formula, symmetry, functional, result
LiLa2FeO6, R-3, r2SCAN+U, volume per atom 11.3 Å³ per atom
G-phase Zr6Co16Ge7, -, DFT (r2SCAN), modulus of rigidity 102 GPa; Young's modulus (Y) 256 GPa
Si39C41, C2, DFT (r2SCAN), ρ_calc 3.23 g/cm³; energy relative to the most stable decomposition products 39 meV per atom; E_coh 6.43 eV per atom
Ni6GeSe2, P-62m, hybrid DFT (HSE06), E_form -0.32 eV per atom